DFT results

HSE06 with independent particles predicts that Ruddlesden-Popper Ba2ZrO4 in I4/mmm (wavelength: 200) has an absorption coefficient α at λ = 200 nm from the HSE06 band structure of 24.37 per μm, an ion-clamped IPA dielectric constant computed on HSE06 bands of 3.80 and an Abbe number from the HSE06 band structure of 38.0.